DFT results

1. C (space group Fd-3m, No. 227), (001)-plane biaxial strain: -1.6%: r2SCAN calculated band gap 4.13 eV [experiment: unstrained C (diamond, Fd-3m): band gap = 5.5 eV (300 K)]
2. ordered W0.875Mo0.125 (space group Pm-3, No. 200): PBEsol lattice constant a 5.028 Å, density 18.07 g/cm³, mean distance to the nearest neighbour 2.588 Å
3. TiTaC (space group P3m1, No. 156): LDA density of states within about 0.2 eV of the Fermi level 0.992 states/eV per atom, mean Fermi velocity 2.641 10⁵ m/s
4. W2Si3 (space group I4/mmm, No. 139): r2SCAN resistivity times mean free path, ρλ (along c) 12.22 10⁻¹⁶ Ω m²
5. WMoC (space group P3m1): revPBE volume 12.7 Å³/atom
6. α-B6O: PBEsol calculated smallest direct gap 1.840 eV
7. rock-salt LaS (space group Fm-3m), -1.6% biaxial strain in the (001) plane: PBEsol density of states within about 0.2 eV of the Fermi level 0.537 states/eV per atom, mean Fermi velocity 7.243 10⁵ m/s, Drude plasma energy (mean over directions) 5.985 eV, Drude plasma energy (in the basal plane) 6.048 eV, Drude plasma energy (along c) 5.857 eV, resistivity times mean free path, ρλ (mean over directions) 10.85 10⁻¹⁶ Ω m²
8. 1T-PdTe2, pressure: 2 GPa: PBEsol change in volume -2.733 %